Computed values

Q: What does r2SCAN give for tetragonal Hf₂N₄NbZr in I4̄m2 (remark: without LO-TO splitting)?
A: The ω_max(Γ) is 532 cm⁻¹.